Calculated properties

compound & space group & theory & result \\
\hline
trigonal InNiAgF6 & #163 & r²SCAN+U & mean atoms-in-molecules (AIM) charge on Ag 0.84 e; mean atoms-in-molecules (AIM) charge on Ni 1.49 e; mean atoms-in-molecules (AIM) charge on In 2.18 e; mean atoms-in-molecules (AIM) charge on F -0.75 e \\
orthorhombic AlH3 & #63 & r2SCAN & mean atoms-in-molecules (AIM) charge on Al 2.37 e; mean atoms-in-molecules (AIM) charge on H -0.79 e \\
tetragonal Ru3TaSc2 & #123 & r2SCAN & mean atoms-in-molecules (AIM) charge on Sc 1.50 e; mean atoms-in-molecules (AIM) charge on Ta 1.31 e; mean atoms-in-molecules (AIM) charge on Ru -1.44 e \\
monoclinic MoCaLiO4Cl & #11 & r2SCAN & mean atoms-in-molecules (AIM) charge on Li 0.92 e; mean atoms-in-molecules (AIM) charge on Ca 1.63 e; mean atoms-in-molecules (AIM) charge on Mo 2.74 e; mean atoms-in-molecules (AIM) charge on O -1.12 e; mean atoms-in-molecules (AIM) charge on Cl -0.83 e \\
tetragonal InLaSr2N & #123 & r²SCAN+rVV10 & mean atoms-in-molecules (AIM) charge on Sr 1.29 e; mean atoms-in-molecules (AIM) charge on La 1.41 e; mean atoms-in-molecules (AIM) charge on In -2.08 e; mean atoms-in-molecules (AIM) charge on N -1.92 e \\
Co7P4 & P-6m2 & r2SCAN & mean atoms-in-molecules (AIM) charge on Co 0.25 e; mean atoms-in-molecules (AIM) charge on P -0.44 e \\
HfPt8Cu2 & C2/m & r2SCAN & mean atoms-in-molecules (AIM) charge on Hf 2.01 e; mean atoms-in-molecules (AIM) charge on Pt -0.36 e; mean atoms-in-molecules (AIM) charge on Cu 0.42 e \\
NaCa3PtO6 & R-3c & r2SCAN & mean atoms-in-molecules (AIM) charge on Na 0.85 e; mean atoms-in-molecules (AIM) charge on Ca 1.59 e; mean atoms-in-molecules (AIM) charge on Pt 1.66 e; mean atoms-in-molecules (AIM) charge on O -1.21 e \\
hexagonal SnZnHf4C2 & #187 & r2SCAN & mean atoms-in-molecules (AIM) charge on Hf 1.64 e; mean atoms-in-molecules (AIM) charge on Zn -1.06 e; mean atoms-in-molecules (AIM) charge on Sn -0.97 e; mean atoms-in-molecules (AIM) charge on C -2.27 e \\
monoclinic Mn3Cm2Sb3O14 & #12 & r²SCAN+U & mean atoms-in-molecules (AIM) charge on Mn 1.67 e; mean net Bader charge per curium atom 2.16 e; mean atoms-in-molecules (AIM) charge on Sb 3.10 e; mean atoms-in-molecules (AIM) charge on O -1.33 e \\
monoclinic PaAgSe3 & #12 & r²SCAN+rVV10 & mean atoms-in-molecules (AIM) charge on Ag 0.39 e; mean atoms-in-molecules (AIM) charge on Pa 2.13 e; mean atoms-in-molecules (AIM) charge on Se -0.84 e \\
monoclinic TaAlO4 & #12 & r2SCAN & mean atoms-in-molecules (AIM) charge on Al 2.60 e; mean atoms-in-molecules (AIM) charge on Ta 3.01 e; mean atoms-in-molecules (AIM) charge on O -1.40 e \\
orthorhombic Ti2Te & #63 & r2SCAN & mean atoms-in-molecules (AIM) charge on Ti 0.68 e; mean atoms-in-molecules (AIM) charge on Te -1.36 e \\
monoclinic CaSrN2 & #12 & r2SCAN & mean atoms-in-molecules (AIM) charge on Sr 1.42 e; mean atoms-in-molecules (AIM) charge on Ca 1.38 e; mean atoms-in-molecules (AIM) charge on N -1.40 e \\
orthorhombic SnIn5Mg6 & #65 & r2SCAN & mean atoms-in-molecules (AIM) charge on Mg 1.43 e; mean atoms-in-molecules (AIM) charge on In -1.38 e; mean atoms-in-molecules (AIM) charge on Sn -1.63 e \\
orthorhombic Sn2Li3Cl7 & #36 & r2SCAN & mean atoms-in-molecules (AIM) charge on Li 0.92 e; mean atoms-in-molecules (AIM) charge on Sn 1.34 e; mean atoms-in-molecules (AIM) charge on Cl -0.78 e \\
MgIrPdGa & Pmmm & r2SCAN & mean atoms-in-molecules (AIM) charge on Mg 1.62 e; mean atoms-in-molecules (AIM) charge on Ir -1.37 e; mean atoms-in-molecules (AIM) charge on Pd -0.85 e; mean atoms-in-molecules (AIM) charge on Ga 0.60 e \\
BaCa2Te3 & P-3m1 & r²SCAN+rVV10 & mean atoms-in-molecules (AIM) charge on Ba 1.38 e; mean atoms-in-molecules (AIM) charge on Ca 1.49 e; mean atoms-in-molecules (AIM) charge on Te -1.45 e \\
trigonal Fe3TiSi2 & #164 & r2SCAN & mean atoms-in-molecules (AIM) charge on Ti 1.35 e; mean atoms-in-molecules (AIM) charge on Fe -0.54 e; mean atoms-in-molecules (AIM) charge on Si 0.14 e \\
tetragonal Ni4La2Ge3P & #99 & r2SCAN & mean atoms-in-molecules (AIM) charge on La 1.54 e; mean atoms-in-molecules (AIM) charge on Ni -0.23 e; mean atoms-in-molecules (AIM) charge on Ge -0.43 e; mean atoms-in-molecules (AIM) charge on P -0.87 e \\
tetragonal In2PdTi3 & #123 & r2SCAN & mean atoms-in-molecules (AIM) charge on Ti 1.05 e; mean atoms-in-molecules (AIM) charge on Pd -1.40 e; mean atoms-in-molecules (AIM) charge on In -0.88 e \\
orthorhombic ZnAu2MgSr2 & #72 & r2SCAN & mean atoms-in-molecules (AIM) charge on Sr 1.33 e; mean atoms-in-molecules (AIM) charge on Mg 1.43 e; mean atoms-in-molecules (AIM) charge on Au -2.07 e; mean atoms-in-molecules (AIM) charge on Zn 0.05 e \\
orthorhombic IrSr2Ge & #38 & r2SCAN & mean atoms-in-molecules (AIM) charge on Sr 1.32 e; mean atoms-in-molecules (AIM) charge on Ir -1.78 e; mean atoms-in-molecules (AIM) charge on Ge -0.85 e \\
monoclinic In3AgAc2 & #8 & r2SCAN & mean atoms-in-molecules (AIM) charge on Ac 1.51 e; mean atoms-in-molecules (AIM) charge on Ag -0.86 e; mean atoms-in-molecules (AIM) charge on In -0.72 e \\